- LaNi4CuSb3 in Cmcm: r2SCAN meta-GGA magnetic moment per atom 0.00 μ_B/atom
- monoclinic GeP in C2/m: r2SCAN+rVV10 magnetic moment per atom 0.00 μ_B/atom
- HfZrO4 in Pc: r2SCAN meta-GGA magnetic moment per atom 0.00 μ_B/atom
- F2 Rb1 in I4/mmm: HSE06 hybrid DFT magnetic moment per atom 0.00 μ_B/atom
- TaBe2B2 in I4/mmm: r2SCAN meta-GGA magnetic moment per atom 0.00 μ_B/atom
- O7 P2 Th1 in R-3m: r2SCAN meta-GGA magnetic moment per atom 0.00 μ_B/atom
- As7 Ba1 Li1 in Ama2: r2SCAN+rVV10 magnetic moment per atom 0.00 μ_B/atom
- Cs1 O8 Os1 P2 in C2/m: r2SCAN meta-GGA magnetic moment per atom 0.00 μ_B/atom
- Co2 Na1 O4 Rb1 in I-4: r2SCAN meta-GGA magnetic moment per atom 0.00 μ_B/atom
- Cs2 S3 Sn1 in C2/m: r2SCANh magnetic moment per atom 0.00 μ_B/atom
- Ca1 O6 Ta2 in Pmc21: DFT (PBE) magnetic moment per atom 0.00 μ_B/atom
- Ag1 Cu1 O2 in C2/m: HSE06 hybrid DFT magnetic moment per atom 0.00 μ_B/atom
- B2 HfIr in Pm-3m: r2SCAN meta-GGA magnetic moment per atom 0.00 μ_B/atom
- Ba2 I2 O3 in P-3m1: r2SCAN+rVV10 magnetic moment per atom 0.00 μ_B/atom
- Cs5 N3 Se2 in C2/c: r2SCAN meta-GGA magnetic moment per atom 0.00 μ_B/atom
- In1 P2 S6 Tl1 in P-31c: r2SCAN+rVV10 magnetic moment per atom 0.00 μ_B/atom
- As2 Li9 Sb1 in R-3m: HSE06 hybrid DFT magnetic moment per atom 0.00 μ_B/atom
- Ba4AgCu2FeO8 in P42/mmc: r2SCAN+U magnetic moment per atom 0.00 μ_B/atom
- Br1 Cl1 Mn1 in Pmn21: r2SCAN+U+rVV10 magnetic moment per atom 0.00 μ_B/atom
- Co1 Fe3 in R-3m: r2SCAN meta-GGA magnetic moment per atom 2.45 μ_B/atom [experiment: Co1 Fe3 (phase not stated): saturation moment per atom 2.5 μB (approximate peak value of Fe-Co alloys near this composition)]
- Ag1 La1 O6 Ti2 in R32: HSE06 hybrid DFT magnetic moment per atom 0.00 μ_B/atom
- Cu1 Ga1 Th1 in P63/mmc: r2SCAN meta-GGA magnetic moment per atom 0.00 μ_B/atom
- B2 Os5 Si1 W2 in P4/mbm: DFT (PBE) magnetic moment per atom 0.00 μ_B/atom
- Mn2 N1 in P42/mnm: r2SCAN meta-GGA magnetic moment per atom 0.00 μ_B/atom